Compound  Case  Method  Result
first transition state in the aqueous cleavage of the Si-N bond of SiCl(OH)2-NHSiH3 (a cluster model of nitride with leftover Cl) by H2PO4⁻  3 further explicit waters, etchant at 1 mol/L, associative path; at this point: Si-O forms  B3LYP-D4/C-PCM  d(Si–N) for the bond to the leaving group 1.713 Å; magnitude of the unstable-mode frequency 122 cm⁻¹; length of the partially formed Si-O bond 2.304 Å; bond angle between the attacking and departing groups 81 °
third activated complex formed as water breaks the Si–N bond of SiF3-NHSi(NH2)3 (a cluster mimicking silicon nitride) with the help of H3PO4 in an aqueous medium  3 further explicit waters, etchant at 1 mol/L, associative path; at this point: H transfer  B3LYP-D4/C-PCM  d(Si–N) for the bond to the leaving group 1.807 Å; magnitude of the unstable-mode frequency 748 cm⁻¹
intermediate 3 for Si-N bond breaking by aqueous F⁻ in the SiCN model cluster SiF3-NHSi(CH3)3  3 further explicit waters, etchant at 1 mol/L, associative path; at this point: adduct  B3LYP-D4/C-PCM  d(Si–N) for the bond to the leaving group 1.971 Å; Si–O bond distance (new bond) 1.748 Å; angle between the newly bound group and the leaving group at the reaction center 90 °
third activated complex formed as water breaks the Si–N bond of Si(NHSiH3)(OH)2-NHSiH3 (a cluster mimicking silicon nitride) with the help of NH3 in an aqueous medium  3 further explicit waters, etchant at 1 mol/L, associative path; at this point: Si-N breaks  B3LYP-D4/C-PCM  d(Si–N) for the bond to the leaving group 2.372 Å; magnitude of the unstable-mode frequency 112 cm⁻¹
transition state of the gas-phase silylation Cu(iPr-amd) + Si2Cl6 → Cu(SiCl3) + SiCl3N(C(CH3)(NCH(CH3)2))(CH(CH3)2)  singlet path; iPr-amd: N,N'-diisopropylacetamidinate  ωB97X-D3(BJ)  r_Si–N (forming bond) 1.73 Å; forming-bond Si-N Mayer BO 1.09
first transition structure for scission of the Si-N bond of SiF3-N(CH3)2, a molecular model of SiCN, by the F⁻ ion in water  3 further explicit waters, etchant at 1 mol/L, associative path; at this point: Si-F forms  B3LYP-D4/C-PCM  d(Si–N) for the bond to the leaving group 1.665 Å; magnitude of the unstable-mode frequency 42 cm⁻¹; length of the partially formed Si-F bond 2.727 Å; bond angle between the attacking and departing groups 84 °
first transition state in the aqueous cleavage of the Si-N bond of Si(OH)3-N(SiH3)2 (a cluster model of silicon nitride) by H2O2 (keeping its O-O bond)  3 further explicit waters, etchant at 1 mol/L, associative path; at this point: Si-O forms and H transfer  B3LYP-D4/C-PCM  d(Si–N) for the bond to the leaving group 1.753 Å; magnitude of the unstable-mode frequency 399 cm⁻¹; length of the partially formed Si-O bond 1.980 Å; bond angle between the attacking and departing groups 83 °
the intermediate in the aqueous cleavage of the Si-N bond of SiCl(OH)2-NHSiH3 (a cluster model of nitride with leftover Cl) by HF2⁻  3 further explicit waters, etchant at 1 mol/L, associative path; at this point: adduct  B3LYP-D4/C-PCM  d(Si–N) for the bond to the leaving group 1.923 Å; Si–F bond distance (new bond) 1.635 Å; angle between the newly bound group and the leaving group at the reaction center 89 °
first intermediate on the Si–N cleavage pathway for H2PO4⁻ attack on the SiN_x model cluster Si(NH2)F2-NHSiH3 in water  3 further explicit waters, etchant at 1 mol/L, associative path; at this point: adduct  B3LYP-D4/C-PCM  d(Si–N) for the bond to the leaving group 1.712 Å; Si–O bond distance (new bond) 1.676 Å; angle between the newly bound group and the leaving group at the reaction center 124 °
the second intermediate in the aqueous cleavage of the Si-N bond of SiF3-NHSiH3 (a cluster model of silicon nitride) by HF2⁻  1 further explicit water, etchant at 1 mol/L, associative path; at this point: adduct  B3LYP-D4/C-PCM  d(Si–N) for the bond to the leaving group 2.000 Å; Si–O bond distance (new bond) 1.770 Å; angle between the newly bound group and the leaving group at the reaction center 89 °
the second transition state in the aqueous cleavage of the Si-N bond of SiF3-NHBH2 (a cluster model of SiBN) by HF  3 further explicit waters, etchant at 1 mol/L, associative path; at this point: 2 H transfers  B3LYP-D4/C-PCM  d(Si–N) for the bond to the leaving group 1.831 Å; magnitude of the unstable-mode frequency 369 cm⁻¹